First-principles data

When neutral V_N (next to 5 Nb and 1 Ta) in orthorhombic ordered Ta0.25Nb0.75N (Imm2, #44) (32-atom cell) is calculated with r²SCAN, the average displacement of first-nearest-neighbor atoms away from the defect site is -0.010 Å and the largest host-atom relaxation distance is 0.026 Å.

When a neutral Ge-on-Si antisite (site 2 of 4) in GeSi4C4Sn (P3m1) (30-atom cell) is calculated with GGA-PBE, the average displacement of first-nearest-neighbor atoms away from the defect site is 0.086 Å and the largest host-atom relaxation distance is 0.091 Å.

We ran GGA-PBEsol on neutral V_N (next to 6 Ti) in cubic InTi3N4 (Pm-3m, #221) (32-atom cell) and found that its average displacement of first-nearest-neighbor atoms away from the defect site is 0.187 Å and its largest host-atom relaxation distance is 0.187 Å.

When a neutral Sb-on-P antisite in In2PSb (P3m1) (36-atom cell) is calculated with GGA-PBE, the average displacement of first-nearest-neighbor atoms away from the defect site is 0.198 Å and the largest host-atom relaxation distance is 0.215 Å.

When neutral V_N in hexagonal ordered Ta0.5Nb0.5N (P-6m2, #187) (48-atom cell) is calculated with r²SCAN, the average displacement of first-nearest-neighbor atoms away from the defect site is -0.005 Å and the largest host-atom relaxation distance is 0.047 Å.

When neutral V_O (next to 1 Ga and 2 Si) in monoclinic Al2Ga2SiO8 (C2/m, #12) (26-atom cell) is calculated with GGA-PBEsol, the average displacement of first-nearest-neighbor atoms away from the defect site is -0.085 Å and the largest host-atom relaxation distance is 0.421 Å.

We ran PBE+D3(BJ) on a neutral S vacancy (site 1 of 4) in W2MoS4Se2 (Cm) (27-atom cell) and found that its average displacement of first-nearest-neighbor atoms away from the defect site is -0.034 Å and its largest host-atom relaxation distance is 0.083 Å.

We ran GGA-PBEsol on neutral V_Sb (site 2 of 6) in trigonal ordered Ga0.5Al0.5Sb (P3m1, #156) (36-atom cell) and found that its average displacement of first-nearest-neighbor atoms away from the defect site is -0.572 Å and its largest host-atom relaxation distance is 0.959 Å.

When a neutral Sb vacancy in CaMn2Sb2 (P-3m1) (under -2.4% of biaxial strain in the (0001) plane (on the ordered crystal's own axes), 30-atom cell) is calculated with GGA-PBEsol, the average displacement of first-nearest-neighbor atoms away from the defect site is -0.414 Å and the largest host-atom relaxation distance is 0.480 Å.

When neutral As_Ga (site 3 of 5) in monoclinic ordered GaP0.4As0.6 (Cm, #8) (30-atom cell) is calculated with GGA-PBE, the average displacement of first-nearest-neighbor atoms away from the defect site is 0.129 Å and the largest host-atom relaxation distance is 0.187 Å.

When neutral V_Mg in cubic Mg2Ge (24-atom cell) is calculated with r²SCAN, the average displacement of first-nearest-neighbor atoms away from the defect site is 0.044 Å and the largest host-atom relaxation distance is 0.132 Å.

We ran GGA-PBEsol on a neutral Ti vacancy in TiO2-II (Pbcn) (24-atom cell) and found that its average displacement of first-nearest-neighbor atoms away from the defect site is 0.155 Å and its largest host-atom relaxation distance is 0.291 Å.

We ran r²SCAN on a neutral Al vacancy in GaAl2AsSb2 (Cm) (30-atom cell) and found that its average displacement of first-nearest-neighbor atoms away from the defect site is -0.286 Å and its largest host-atom relaxation distance is 0.403 Å.

When neutral V_N (site 1 of 3) in monoclinic ordered Hf0.6Zr0.4N (C2/m, #12) (30-atom cell) is calculated with r²SCAN, the average displacement of first-nearest-neighbor atoms away from the defect site is 0.042 Å and the largest host-atom relaxation distance is 0.051 Å.

When a neutral Se vacancy (site 1 of 3) in SnSSe (P3m1) (36-atom cell) is calculated with PBE+D3(BJ), the average displacement of first-nearest-neighbor atoms away from the defect site is 0.008 Å and the largest host-atom relaxation distance is 0.629 Å.

We ran GGA-PBEsol on neutral V_W in tetragonal ReWO6 (P4/mmm, #123) (32-atom cell) and found that its average displacement of first-nearest-neighbor atoms away from the defect site is 0.063 Å and its largest host-atom relaxation distance is 0.095 Å.